Computed values

Co3AsO8 (space group R-3m), at 10 GPa; r2SCAN; lattice constant a 5.454 Å; lattice constant c 13.45 Å; density 5.459 g/cm³; mean distance to the nearest neighbour 1.831 Å; shortest distance from O to its first shell of neighbours 1.821 Å; longest distance from O to its first shell of neighbours 1.875 Å
tetragonal NdOBiS2 (space group No. 129); rev-vdW-DF2+SOC; net moment 0.57 μB per atom